CuGeHf2 (010) in P21/m (11.2 Å film) was studied in DFT-r2SCAN, where its E_surf equals 2.10 J/m².